- AlAu$_{2}$La$_{2}$ [P4/mbm, No. 127]: DFT-PBEsol mean density of states in a window of roughly ±0.4 eV centred on E$_{F}$ 0.721 states/eV per atom
- Au2Ag [I41/amd], neutral Ag interstitial, 24-atom cell: AM05 mean density of states in a window of roughly ±0.4 eV centred on E$_{F}$ 0.285 states/eV per atom
- AlHf$_{3}$N [Cmcm, No. 63]: DFT (LDA) mean density of states in a window of roughly ±0.4 eV centred on E$_{F}$ 0.529 states/eV per atom
- La2Ni4GeP3 [Cmm2], Se substituting for P (site 3 of 3), 1 in 9: DFT-PBEsol mean density of states in a window of roughly ±0.4 eV centred on E$_{F}$ 0.535 states/eV per atom
- GaPd$_{6}$Ca$_{2}$ [C2/m, No. 12], copper substitutional on palladium (11-fold site), 1 in 24: r2SCAN+SOC mean density of states in a window of roughly ±0.4 eV centred on E$_{F}$ 0.345 states/eV per atom
- SnGaMg$_{14}$ [P-6m2, No. 187]: SCAN mean density of states in a window of roughly ±0.4 eV centred on E$_{F}$ 0.399 states/eV per atom
- Al$_{5}$NbTi$_{2}$ [I4/mmm, No. 139], gallium substitutional on aluminum (next to 8 Al and 4 Nb), 1 in 25: DFT-HSE06 mean density of states in a window of roughly ±0.4 eV centred on E$_{F}$ 0.416 states/eV per atom
- L12 Ru$_{3}$Nb: DFT-r2SCAN mean density of states in a window of roughly ±0.4 eV centred on E$_{F}$ 1.057 states/eV per atom
- Al$_{2}$Zr$_{3}$Hf$_{3}$C$_{2}$ [Cm, No. 8]: DFT-PBEsol mean density of states in a window of roughly ±0.4 eV centred on E$_{F}$ 0.656 states/eV per atom, mixing energy relative to Zr$_{3}$AlC and Hf$_{3}$AlC in the Cmcm structure 0.651 meV per atom
- Ag$_{2}$MgBa$_{2}$ [P4/mbm, No. 127], lithium substitutional on magnesium, 1 in 6: r2SCAN+SOC mean density of states in a window of roughly ±0.4 eV centred on E$_{F}$ 0.675 states/eV per atom
- TiNb$_{2}$C$_{3}$ [C2/m, No. 12], neutral niobium monovacancy (site 3 of 3), 36-atom cell: optB88-vdW mean density of states in a window of roughly ±0.4 eV centred on E$_{F}$ 0.299 states/eV per atom
- Ge3Si2C [I-4m2], neutral Si vacancy, 54-atom cell: DFT-PBEsol mean density of states in a window of roughly ±0.4 eV centred on E$_{F}$ 0.130 states/eV per atom